Simulation summary

Task: estimate the TASK result for HgZn$_{5}$Te$_{6}$ (P3m1, #156).
Answer: CBM effective mass 0.14 mₑ

Q: What does r2SCAN give for Y2CN2O2 (P-3m1) (+1.5% biaxial strain in the (0001) plane)?
A: The frequency of the lowest Γ-point optical mode (negative values denote imaginary frequencies) is 121.4 cm⁻¹, the direction-averaged lattice contribution to the thermal conductivity at 300 K is 7.600 W/(m K), the κ$_{L}$ (⊥ c, 300 K) is 8.623 W/(m K), the lattice thermal conductivity in the c direction at 300 K is 5.553 W/(m K) and the isotopically pure lattice thermal conductivity κ$_{pure}$ at 300 K, averaged over x, y and z is 7.602 W/(m K).

Task: estimate the MACE-MPA-0 (machine-learned potential) result for VNi$_{2}$Zn (P4/mmm, #123).
Answer: second-order elastic constant C$_{44}$ 105.4 GPa, Hill-averaged Poisson ratio 0.313, longitudinal wave speed c$_{L}$ in a polycrystal 5.677 km/s, transverse wave speed c$_{T}$ in a polycrystalline solid 2.959 km/s and θ$_{D}$ from the mean sound velocity 429.4 K

Q: What does LDA give for trigonal Cu3CeBi2 (P-3m1)?
A: The cell volume per atom is 19.8 Å³/atom.

Q: What does vdW-DF2 give for MgGeN$_{2}$ (Cm, #8)?
A: The frequency of the lowest Γ-point optical mode (negative values denote imaginary frequencies) is 142.2 cm⁻¹.

Q: What does PBEsol give for RbLiMgTe2 (I-4m2)?
A: The second-order elastic constant C$_{13}$ is 10.26 GPa, the second-order elastic constant C$_{33}$ is 31.48 GPa, the second-order elastic constant C$_{44}$ is 6.76 GPa, the Hill-averaged Poisson ratio is 0.273, the longitudinal wave speed c$_{L}$ in a polycrystal is 2.899 km/s and the transverse wave speed c$_{T}$ in a polycrystalline solid is 1.621 km/s.

Q: What does PET-OMat-S (machine-learned potential) give for RuCo$_{2}$NiSi$_{8}$ (P4/mmm, #123)?
A: The Voigt–Reuss–Hill shear modulus is 55.58 GPa, the E$_{VRH}$ is 149.6 GPa, the second-order elastic constant C$_{11}$ is 214.3 GPa, the second-order elastic constant C$_{12}$ is 133.5 GPa, the second-order elastic constant C$_{13}$ is 137.8 GPa and the second-order elastic constant C$_{33}$ is 211.4 GPa.

Q: What does MS0 give for Ti$_{3}$S$_{2}$Se$_{4}$ (P3m1, #156)?
A: The average DOS within approximately ±0.2 eV of the Fermi level is 0.167 states/eV per atom.